Computed values

Task: estimate the r²SCAN+rVV10 result for the etch step (*O)3Si(OH) + HF(g) + HF(g) → (*O)2SiF(OH) + *OH + HF(g) (HF breaking the Si-O back bond, with a second HF as the proton's relay) on amorphous SiO2 with 1.4 free OH per nm² (at the Si that starts bonded to O at 1.62, O at 1.64, O at 1.64 and O at 1.66 Å, whose 1.66 Å bond breaks, 1.45 nm² cell) (remark: one patch of a glass that a learned potential made; one site of one small amorphous model; other bonds change too; the surface is metastable, as it has a lower form; charges from the smooth valence density).
Answer: Bader charge on the reacting Si in the TS 3.24 e and Bader charge on the reacting O in the TS -1.55 e

Task: estimate the r²SCAN+rVV10 result for the reaction NH3(g) + H* → NH2* + H2(g) (exchange with a surface group; the two bonds swap partners) at a surface Si atom on H-covered 4H-SiC(0001) (periodic surface cell, 0.98 nm²).
Answer: Bader charge on the reacting Si atom in the transition state 2.97 e and Bader charge on the reacting N atom in the transition state -1.42 e

Q: What does r²SCAN+rVV10 give for the etch step (*N)2(*NH)SiCl + H2O(g) → (*N)2SiCl(OH)···*NH2 (H2O adding across the Si-N back bond (to *NH)) on β-Si₃N₄(0001) (NH₂: 6.0 nm⁻², NH: 6.0 nm⁻²) (supercell cross-section 1.50 nm²) (remark: charges from the smooth valence density)?
A: The Bader charge on the reacting Si in the TS is 3.03 e, the Bader charge on the reacting N in the TS is -1.95 e, the Bader charge on the reacting O in the TS is -1.43 e and the Bader charge on the reacting H in the TS is 0.58 e.

Task: estimate the r²SCAN+rVV10 result for the reaction Hf(NMe2)4 → C8H23HfN4* + H* (by C-H scission; Hf(NMe2)4 = tetrakis(dimethylamido)hafnium) at a full inhibitor layer of butanethiol (bound by BuSH → C4H9S* + H*; 5.1 per nm²) on clean C54-TiSi₂(001) surface (simulation cell cross-section 1.57 nm²) (remark: an unconfirmed saddle; the slab has a lower form).
Answer: Bader charge on the reacting Si atom in the transition state -0.60 e, Bader charge on the reacting Ti atom in the transition state 1.41 e, Bader charge on the reacting C atom in the transition state 0.52 e and Bader charge on the reacting H atom in the transition state -0.31 e

Task: estimate the r²SCAN+rVV10 result for the reaction SiMe3Cl → SiMe3* + Cl* (dissociative adsorption) on TiN(100) clean surface (periodic surface cell, 1.16 nm²) (remark: its electronic state is in doubt).
Answer: Bader charge on the reacting Si atom in the transition state 2.43 e and Bader charge on the reacting Cl atom in the transition state -0.73 e